Calculated properties

transition-state theory on r2SCAN+rVV10 gives the reaction NH3(g) → NH2* + H* (dissociative adsorption) at the two atoms of the upper terrace's last dimer (bare Si and bare Si) on otherwise H-covered Si(001)-2×1 with rebonded SB steps (4.73 nm² cell) (remark: this method missed its lab check on barriers) a base-10 logarithm of the per-site rate (s⁻¹, per free site) of barrier crossing from the gas at 1 Torr and 800 °C of 4.9, a base-10 logarithm of the per-site rate (s⁻¹, per free site) of barrier crossing from the gas at 1 Torr and 1000 °C of 4.6, a log k (base 10, s⁻¹) referenced to the adsorbed state, T = 400 °C of 8.7, a log k (base 10, s⁻¹) referenced to the adsorbed state, T = 600 °C of 9.7, a log k (base 10, s⁻¹) referenced to the adsorbed state, T = 800 °C of 10.3 and a log k (base 10, s⁻¹) referenced to the adsorbed state, T = 1000 °C of 10.7.